First-principles data

compound; space group; system; functional; remark; result
Si(111), with one H on each top Si atom, after adsorbing 1.7 HCl per nm²; -; 1.15 nm² cell; HSE06//r²SCAN+rVV10; "a rebuilt layer, which a real surface needn't reach; r2SCAN+rVV10 missed its lab check on level shifts"; ΔE_vac vs. the unmodified surface (referenced to the potential deep in the slab) 0.50 eV
free-standing (101) slab of polar orthorhombic (Pca21) HfO2 with 4 cation layers; -; c as polar axis, positive polar surface functionalized with OH⁻ and negative one with H⁺, areal density 1 per 36 Å² each; r²SCAN+rVV10; not checked against measurements; "cation layer 1–2 spacing change vs. bulk (layer 1 at the positive polar face) -12.0 %; cation layer 2–3 spacing change vs. bulk (layer 1 at the positive polar face) 7.3 %; cation layer 3–4 spacing change vs. bulk (layer 1 at the positive polar face) -12.7 %"
Hf2Si2O5N2 (amorphous); -; reaction Hf-N + HF → Hf-F + H-N of one molecule with one Hf-N bond, at one 2.33 Å bond picked for a low transition state, with the attacked Hf bonded to 3 N and 2 O, and the leaving N to 2 Si and 2 Hf at angles of 85°, 87° and 141° to the bond; r²SCAN+rVV10; "a learned potential made the glass; other bonds change too; the molecule falls apart with no barrier; the attacked bond doesn't fully break"; ZPVE contribution to the reaction energy ΔEr (w.r.t. the gas-phase reactant and guest-free glass) 0.12 eV
one In atom on free-standing monolayer 1H-MoTe2 with one Te vacancy in the upper face; -; where it lands from above, in a periodic sheet of 62 atoms; r²SCAN+rVV10; -; "highest occupied molecular orbital (HOMO) energy with respect to the vacuum on the atom's side of the sheet -5.04 eV; lowest unoccupied eigenvalue aligned to the electrostatic vacuum potential on the atom's side -4.18 eV"
gas-phase dissociative ionization e⁻ + AlMe(SH) → AlMe⁺ + SH + 2 e⁻; -; -; ωB97M-V//ωB97X-D3(BJ); not checked against measurements; thermodynamic threshold (T = 0 K) 10.17 eV
amorphous InGaZnO4; -; "Zn atom (bonded to 5 O; 2.68 Å from the defect) at interstitial H (charge -1; as a hydroxyl; nearest metals Zn at 2.5 Å, Ga at 2.6 Å, Ga at 2.6 Å, Zn at 2.7 Å and In at 3.0 Å)"; LAK on r²SCAN geometries; "such values missed their lab check; a learned potential made the glass; it may ionize in a larger cell; metals trap two of the electrons, and in HSE06 such forms are almost never as stable as charge +1; includes a lasting rearrangement of the glass"; C_Q (e²qQ/h) of ⁶⁷Zn 16.8 MHz
AlLi2Pd; No. 216; no grain boundaries, completely diffuse surface scattering, orientation average; r²SCAN + a Boltzmann size-effect model; "not checked against measurements; its bulk resistivity comes from a calculation that missed its lab check"; "295 K resistivity of a 5 nm-thick film 15.2 uOhm cm; 295 K resistivity of a 10 nm-thick film 11.4 uOhm cm; 295 K resistivity of a 20 nm-thick film 9.39 uOhm cm; 295 K resistivity of a 50 nm-thick film 8.18 uOhm cm"
LaNiSb; No. 194; r2SCAN-optimized geometry; LAK; -; "ρλ along the a axis at constant λ 31.8 ×10⁻¹⁶ Ω m²; resistivity–mean free path product for transport along c, constant-λ approximation 78.2 ×10⁻¹⁶ Ω m²; resistivity-mean free path product ρλ in the constant-λ approximation (from the orientationally averaged conductivity) 39.7 ×10⁻¹⁶ Ω m²"
amorphous In-Zn oxide (In:Zn = 1:1); -; "In atom (bonded to 5 O; to 6 O without the defect; 2.75 Å from the defect) at interstitial H (charge -1; as a hydroxyl; nearest metals Zn at 2.7 Å, In at 2.7 Å, In at 2.8 Å, Zn at 2.8 Å and In at 3.0 Å)"; r²SCAN; "such values missed their lab check, which had only other elements; a learned potential made the glass; it may ionize in a larger cell; metals trap two of the electrons, and in HSE06 such forms are almost never as stable as charge +1; includes a lasting rearrangement of the glass"; "¹¹⁵In nuclear quadrupole coupling constant (C_Q) -328 MHz; quadrupole asymmetry parameter η 0.87"
elementary step MoO(NH3)Cl* → MoOCl* + NH3* on the Mo/N termination of β-Mo2N(001); -; -; RPBE//rev-vdW-DF2; "this method puts whole depositions too far uphill; the program warned about an electronic state"; surface reaction energy ΔE, each adsorbate in its own cell -0.09 eV
gas-phase dissociation La(OMe)3 → La(OMe)2 + OCH3; -; -; PBE0-D3(BJ)//ωB97X-D3(BJ); not checked against measurements; dissociation energy at 0 K 4.39 eV
amorphous In-Ga-Zn oxide (In:Ga:Zn = 5:1:3); -; "O atom (bonded to 2 In and 2 Zn; 3.56 Å from the defect) at an O vacancy (charge +2; the missing O was bonded to 3 In and 1 Zn; nearest metals In at 2.3 Å, In at 2.7 Å, Zn at 2.7 Å, In at 2.8 Å and In at 3.4 Å)"; r²SCAN; "such values missed their lab check; a learned potential made the glass; includes a lasting rearrangement of the glass"; "¹⁷O QCC (C_Q) -2.20 MHz; quadrupole asymmetry parameter η 0.71"
gaseous ZnMe2(NCMe); -; name: (acetonitrile)dimethylzinc; B2GP-PLYP-D3(BJ)//ωB97X-D3(BJ); "not checked against measurements; the ion is at best metastable"; anion vertical detachment energy 1.24 eV
AlCu4; No. 198; r2SCAN-optimized geometry; r²SCAN; -; ρλ at constant λ 17.8 ×10⁻¹⁶ Ω m²
Hf5P7Pd9; No. 38; r²SCAN meta-GGA geometry, axes labelled b, c, a from longest to shortest; HSE; -; "ρλ along the a axis at constant λ 37.6 ×10⁻¹⁶ Ω m²; ρ₀λ product along b (constant mean free path approximation) 93.3 ×10⁻¹⁶ Ω m²; resistivity–mean free path product for transport along c, constant-λ approximation 47.3 ×10⁻¹⁶ Ω m²; resistivity-mean free path product ρλ in the constant-λ approximation (from the orientationally averaged conductivity) 51.4 ×10⁻¹⁶ Ω m²"
In-Ga-Zn oxide (amorphous, 1:4:1 metal atomic ratio); -; "O atom (bonded to 1 In and 2 Ga; 2.95 Å from the defect) at interstitial H (charge -1; as H on metal; nearest metals Ga at 1.6 Å, Ga at 2.9 Å, Ga at 3.1 Å, In at 3.2 Å and In at 3.2 Å)"; r²SCAN; "such values missed their lab check; a learned potential made the glass; usually not the lowest form at this charge; includes a lasting rearrangement of the glass"; "¹⁷O QCC (C_Q) 6.20 MHz; quadrupole asymmetry parameter η 0.33"
gaseous Si(vinyl); -; name: vinylsilicon; ωB97X-D3(BJ); -; "stockholder (Hirshfeld) charge on Si 0.17 e; net Hirshfeld charge of the vinyl fragment -0.17 e; Hirshfeld spin population ρ_spin(Si) 0.75; Hirshfeld spin on the vinyl (C2H3) fragment 0.25"
polar orthorhombic (Pca21) Hf0.5Zr0.5O2 with Lu on 6.25% of the cation sites and compensating vacancies on 1.56% of the O sites; -; (001) film at 0% biaxial strain, one quasi-random Hf15Zr15Lu2O63 cell; r²SCAN+rVV10; -; "V/N_cation 33.75 Å³; average polar anion displacement relative to the fluorite structure 0.273 Å; in-plane film stress, averaged over the two in-plane directions (tensile > 0) 0.0 GPa"
near-interfacial oxygen vacancy in the Al2O3/Al0.25Ga0.75N(0001) system; -; 0.8 Å from interface 1 into the amorphous Al2O3 layer, Ga-polar Al0.25Ga0.75N(0001) in contact with a-Al2O3, site with 2 Al, 1 Ga nearest neighbours; HSE; "one site in one model; a metastable level; this method missed its lab check"; "ε(+1/0) − E_VBM, Al0.25Ga0.75N 2.32 eV; Ec − E(+1/0), Al0.25Ga0.75N 1.40 eV; E(+1/0) − EV, with EV of amorphous Al2O3 2.61 eV; EC − Et (+1/0, a-Al2O3) 2.83 eV"
hydrogenated amorphous silicon carbonitride (a-SiCN:H, 39 at.% H, Si36N22C28H54 cell); -; one H2O molecule, single-cell bottleneck, center-to-nearest-atom distance 1.94 Å in the pristine glass, closest gas–glass approach 1.90 Å between H and H; r²SCAN+rVV10; "not checked against measurements; the glass is a bond-switching model; for the intact gas, which may also react with the glass"; "permeation energy barrier ΔE_perm (top of the easiest pathway through the glass, with the free gas as zero) -0.02 eV; activation energy for diffusion, from the most stable site to the top of the easiest path through the glass 0.64 eV; zero-point contribution to the permeation barrier 0.08 eV"
vacancy-compensated Cd-doped Pca2₁ HfO2, Cd on 6.25% of cation sites and vacancies on 3.12% of O sites; -; stress-free, Hf30Cd2O62 SQS supercell, one configuration; HSE; not checked against measurements; "VRH bulk modulus 207 GPa; G_VRH 103 GPa"
Al on Ga's site with added H near the interface of amorphous SiO2 on amorphous InGaZnO4 (model 2); -; 4.1 Å into the amorphous InGaZnO4 from interface 1; HISS; "one site in one model; not checked against measurements"; passivation energy with respect to molecular H2 for EF at midgap of amorphous InGaZnO4 (exothermic < 0) -1.88 eV
single Fe adatom on a free-standing pristine 1H-WSe2 monolayer; -; -; HSE06+rVV10 on r²SCAN+rVV10 geometries; "the same calculation in r2SCAN+rVV10 missed its lab check; the saddle is unconfirmed"; energy of the transition state for crossing the sheet, with the free atom as zero 0.09 eV
amorphous AlOF; -; ligand transfer F* + TiCl4 → Cl* + TiFCl3, which hands Cl to a top Al atom (originally bonded to 4 F and 2 O), 1.39 nm² cell; r²SCAN+rVV10; "not checked against measurements; one site of one small amorphous model; the product has a lower form; the starting site has a lower form"; "E_rxn, isolated reactants to isolated products 1.15 eV; desorption energy of the volatile product 1.72 eV"